Calculated properties

According to HSE06 on r2SCAN geometries, an O atom (bonded to 1 Ga and 3 Zn; to 1 Ga and 2 Zn without the defect; 3.40 Å from the defect) at interstitial H (charge -1; as a hydroxyl; nearest metals Zn at 2.5 Å, Ga at 2.6 Å, Zn at 2.6 Å, Zn at 2.6 Å and Zn at 2.6 Å) in amorphous Ga-Zn-O with Ga:Zn = 1:1 (remark: such values missed their lab check; a learned potential made the glass; it may ionize in a larger cell; metals trap two of the electrons, and in HSE06 such forms are almost never as stable as charge +1; includes a lasting rearrangement of the glass) has a ¹⁷O QCC (C_Q) of 4.48 MHz. According to scalar-relativistic r2SCAN, the B + Mg system (two neutral atoms in free space) (lowest state found, V(r)/(Z_1Z_2e²/4πε_0r)) (remark: not checked against measurements) has a Coulomb screening factor for atoms 1.3 Å apart of 0.0123, a Coulomb screening factor for atoms 1.4 Å apart of 0.00877, a Coulomb screening factor for atoms 1.5 Å apart of 0.00581, a Coulomb screening factor for atoms 1.6 Å apart of 0.00347, a Coulomb screening factor for atoms 1.8 Å apart of 0.000469 and a Coulomb screening factor for atoms 2 Å apart of -0.00102. According to r2SCAN on r2SCAN+rVV10 geometries, a C atom (bonded to 3 C and Ru; one of 2 alike) of intact adsorbed tricarbonyl(2,3-dimethylbutadiene)ruthenium on bare Ru(0001) (coverage 0.99 per nm²) (remark: at best metastable, as a reacted form is lower; a charge-transfer final state, so the main line may lie higher) has a final-state Bader charge of C, including the core-hole charge of -1.20 e and an extra electrons in the adsorbate's Bader volumes with the core hole relative to the ground state (overestimate of charge transfer) of 0.83. According to scalar-relativistic Hartree-Fock, the P + Sb system (two neutral atoms in free space) (lowest state found, referenced to the free atoms) (remark: not checked against measurements) has an interatomic potential energy U(r) at r = 0.7 Å of 515.8 eV, an interatomic potential energy U(r) at r = 0.8 Å of 314.1 eV, an interatomic potential energy U(r) at r = 0.9 Å of 197.6 eV, an interatomic potential energy U(r) at r = 1 Å of 129.2 eV, an interatomic potential energy U(r) at r = 1.1 Å of 86.99 eV and an interatomic potential energy U(r) at r = 1.2 Å of 59.38 eV. At the rev-vdW-DF2 level, C in place of one Co atom in the top plane of the ferromagnetic Co(0001) surface (C moves off-site on relaxation) (remark: this method missed its lab check on pure metals) shows a substitution energy with C referenced to gas-phase CH₄ minus 2 H₂ and Co to ferromagnetic bulk Co of 2.76 eV and an energy of the impurity at this site relative to the same kind of site 4.0 Å deep (negative means more stable here) of -0.71 eV. At the ωB97M-V//ωB97X-D3(BJ) level, the gas-phase dissociative electron attachment e⁻ + TeF6 → TeF5 + F⁻ (remark: not checked against measurements) shows a 0 K thermochemical threshold energy of 0.83 eV. According to PBE0-D3(BJ)//ωB97X-D3(BJ), gaseous BH3(NH3) (name: amminetrihydridoboron) (remark: not checked against measurements) has a vertical IE of 10.48 eV and an AIE of 8.98 eV. At the transition-state theory on r2SCAN+rVV10 (no better than guessing on published processes) level, the initial uptake of MoO2Cl2 after the inhibitor butylphosphonic acid (100 Pa; a full layer wherever it stays) on Mo(110) (clean) vs. a-HfO₂ (6.7 OH nm⁻²) (precursor pressure of 10 Pa) (remark: this method missed its lab check on sticking probabilities; first steps on ideal surfaces, not a film's selectivity; one patch of a glass that a learned potential made; this approach missed its lab check on selectivity; uptake on HfO2 is rough) shows a log10 of the Mo(110)/HfO₂ uptake rate ratio at 250 °C of -18.8. According to ωB97M-V/SMD//B3LYP-D4, aqueous Ga-As scission with HCl as the etching species (GaCl₂(H₂O)-AsH₂ cluster for GaAs) (+3 explicit H2O, 1 M etchant in already associated form, alternative to the lowest route found, entering ligand binds the metal first) (remark: this method missed its lab check; the vibrations don't confirm a saddle; the metal has fewer neighbors than in many solids, so may react far more easily than its film; the metal may hold too few waters; ωB97M-V's barriers on metals are below measured ones) has a free energy of activation ΔG_act (25 °C, max. rise from reactants or any prior minimum) of 43.1 kJ/mol. According to LAK on r2SCAN geometries, an O atom (bonded to 1 In and 3 Zn; 3.81 Å from the defect) at an O vacancy (charge +2; the missing O was bonded to 1 Ga and 2 Zn; nearest metals Zn at 1.9 Å, Ga at 2.1 Å, Zn at 2.6 Å, Zn at 2.8 Å and Zn at 3.3 Å) in non-crystalline InGaZnO₄ (remark: such values missed their lab check; a learned potential made the glass) has a ¹⁷O QCC (C_Q) of 3.35 MHz. At the r2SCAN on HSE06 geometries level, the V_{O}–V_{Al} complex in theta-aluminum oxide (space group C2/m) (charge +2, spin 3/2, on the Al site with 4 O at a mean 1.77 Å and the O site with 3 Al at a mean 1.83 Å, about Cs symmetry, nucleus: Al with 4 O at 1.76 to 1.79 Å, 5.98 Å from the atom with the most spin, mean of 2 alike) (remark: the ground state is unsure; the isotropic part lacks core polarization) shows an isotropic hyperfine parameter a for ²⁷Al of -4.73 MHz and a ²⁷Al anisotropic hyperfine constant b (A∥ = a + 2b) of 0.32 MHz. At the ωB97M-V/SMD//B3LYP-D4 level, the aqueous cleavage of the Ge-O bond of Ge(OH)3-OH by HCl (3 further explicit waters, etchant at 1 mol/L, its parts already together, an alternative to the lowest path found, associative path) (remark: this method missed its lab check) shows a free energy of activation ΔG_act (25 °C, max. rise from reactants or any prior minimum) of 26.5 kJ/mol. At the LAK on r2SCAN geometries level, a hydroxyl's O at interstitial H (charge +1) in amorphous In-Ga-O with In:Ga = 1:2 (remark: such values missed their lab check; a learned potential made the glass; some sites include a lasting rearrangement of the glass) shows an unsigned ¹⁷O QCC (C_Q), avg. of 8 sites of 5.56 MHz, a ¹⁷O NMR quadrupolar coupling magnitude abs(C_Q), lowest of 8 sites of 4.17 MHz, a highest absolute value of C_Q(¹⁷O) across 8 sites of 6.47 MHz and a site-to-site variation in the absolute ¹⁷O quadrupole coupling constant C_Q (1σ, 8 sites) of 0.89 MHz. According to LDA on r2SCAN+rVV10 geometries, an isolated slab with 2 metal-atom layers built from bulk ferroelectric Pca21 ZrO₂ in the (001) orientation (polar c axis, 1×2 supercell, 1 O²⁻ added to the positive surface and as many removed from the negative surface per 53 Å² cell, surfaces labeled by the as-cut polarization) (remark: not checked against measurements; the film left that phase as it relaxed, and what it became depends on the search) has a surface excess energy per unit area relative to the parent crystal, averaged over both sides of 1.552 J/m^2, an energy with respect to the bulk monoclinic (P21/c) phase of 1332.9 meV per cation and a vacuum level offset ΔE_vac (positive polar face minus negative polar face) of 0.27 eV. According to r2SCAN-D4/SMD//B3LYP-D4 with 12 explicit outer waters, C₅H₈NO₂⁻ binding to [Fe(H₂O)₆]³⁺ in water (giving [Fe(C₅H₉NO₂)(OH)(H₂O)₄]²⁺ + H₂O) (ligand, in any protonation state: L-prolinate) (remark: the same calculation in ωB97M-V/SMD missed its lab check; the method's mean absolute error on like measurements is 1.9 log units) has a log10 of the stability constant at 25 °C of 9.2. At the r2SCAN+rVV10 level, C2H2 adsorbed on α-cristobalite SiO2(101) with 4.9 single silanols per nm² (coverage 0.61 per nm², intact) (remark: this method missed its lab check; at best metastable, as a reacted form is lower in r2SCAN+rVV10) shows an E_ad (negative values indicate attraction to the surface) of -0.34 eV. At the RPBE on r2SCAN+rVV10 geometries level, a single In atom on free-standing graphene with a four-atom hole made by removing one C and the three atoms bonded to it, whose 6 rim atoms each carry one H (remark: the same calculation in r2SCAN+rVV10 missed its lab check) shows an E_ads at the most favorable site, referenced to the isolated atom, positive for binding of 1.10 eV, a transition-state energy relative to the isolated atom, for passage through the sheet of 1.15 eV, an energy change from an adatom on the pristine sheet to the most stable site of -0.73 eV and a ΔE_TS for passing through the sheet (ref. adatom on pristine sheet) of 1.52 eV. According to r2SCAN+rVV10, a full inhibitor layer of acetic acid (bound by AcOH → C2H3O2* + ½ H2) on bare Pt(111) (1.67 nm² cell, 7.2 molecules per nm²) has an E_vac − E_F of 3.22 eV. According to r2SCAN meta-GGA, an O atom (bonded to 2 In, 1 Ga and 1 Zn; 3.06 Å from the defect) at an O vacancy (charge +2; the missing O was bonded to 1 In and 2 Ga; nearest metals Ga at 2.0 Å, In at 2.1 Å, Ga at 2.3 Å, Zn at 2.7 Å and In at 3.4 Å) in amorphous 3:1:1 indium-gallium-zinc oxide (remark: not checked against measurements; a learned potential made the glass; without the cell's charged background, about 0.2 eV higher per unit of positive charge; with the core hole its sign may differ) has an O 1s binding energy shift in the initial-state approximation, relative to the O mean in the pristine film of 0.24 eV and an O 1s binding energy shift in the initial-state approximation, relative to the same atom without the defect of -0.14 eV. According to r2SCAN+rVV10//rev-vdW-DF2, the reaction MoO2(acac)2* + O* → MoO2(acac)* + CH3C(O)2CHC(CH3)O* on Mo(111) (acac: acetylacetonate) (remark: the same calculation in rev-vdW-DF2 missed its lab check; the saddle is only one stage's, and another may be higher; the barrier may be too low, as DFT didn't follow the whole path; DFT didn't follow the whole path) has a barrier height from the separately adsorbed reactants of 1.27 eV. At the DD-PBE0 on HSE06 geometries level, the N_{O} defect in cubic yttria (space group Ia3̄) (charge +2, spin 1/2, about C1 symmetry, nucleus: O with 1 N at 1.38 Å and 3 Y at 2.27 to 2.57 Å, 1.38 Å from the atom with the most spin) shows a ¹⁷O isotropic hyperfine coupling constant of -25.1 MHz, an anisotropic part b of the ¹⁷O hyperfine interaction (A∥ = a_iso + 2b) of -41.9 MHz, a ¹⁷O quadrupole coupling constant of -10.9 MHz and a spin-up minus spin-down electron count in the atom's Voronoi cell of 0.232 electrons. At the r2SCAN+rVV10//rev-vdW-DF2 level, the dissociation of adsorbed CHCHCHCHCCHC into adsorbed CCHCHCHCCHC and H on Ir(111) (remark: the same calculation in rev-vdW-DF2 missed its lab check) shows an activation barrier relative to the adsorbed reactant of 0.43 eV. At the RPBE + transition-state theory with r2SCAN vibrations level, the Al adatom on Al₃Hf(112) (D022 structure, Al-terminated) (most stable rearrangement of the surface atoms found with 1×1 periodicity) (remark: the same calculation in r2SCAN missed its lab check on pure metals' adatoms; uses lower magnetic states in which it wasn't relaxed) shows a log10[D_d (cm²/s)] along [111̄] at T = 300 °C of -8.6, a lg(δD) for surface mass transport parallel to [111̄], δD in cm³/s, T = 100 °C, stoichiometric crystal of -26.0, a lg(δD) for surface mass transport parallel to [111̄], δD in cm³/s, T = 300 °C, stoichiometric crystal of -20.0 and a lg(δD) for surface mass transport parallel to [111̄], δD in cm³/s, T = 400 °C, stoichiometric crystal of -18.3. At the PBE0-D3(BJ) on r2SCAN+rVV10 geometries level, the reaction Si-O + HBr → Si-Br + H-O of one molecule with one Si-O bond in organosilicate glass (SiCOH) with 25% of its bridges as Si-CH₂-Si (Si₃₂C₁₆O₄₈H₃₂ model) (minimum over the sampled bonds of this type) (remark: the same calculation in r2SCAN+rVV10 missed its lab check on reaction energies; the glass is a bond-switching model) shows a ΔE_rxn (vs. free molecule + empty glass, negative = favourable) of -0.07 eV.